Computed values

## AuCu4Ag2In2 intermetallic (C2/m, #12)
HSE06 results
remark: doubtful: the cell and its end members may not have kept one structure
energy of mixing from AuAg6In2 and AuCu6In2 in the C2/m structure: 21.82 meV/atom